Simulation summary

[r2SCAN+D3(BJ)] BiInSb2Te6 (Cm): theoretical smallest valence-to-conduction band gap at the same k-point = 0.746 eV